First-principles data

Formula & Case & Functional & Remark & Product desorption energy (total for both gas molecules) [eV] \\
\hline
(10-10) surface of GaN with one NH2 bonded to each outermost gallium atom and one H to each outermost nitrogen atom & etch step *Ga + *NH2 + HF(g) + H2O(g) → *Ga-F + H2O(g) + NH3(g) (HF turning NH2 into NH3, with H2O as the proton's relay), simulation cell of 0.99 nm² & RPBE//r2SCAN+rVV10 & not checked against measurements; a better way to the gas may need less & -0.71 \\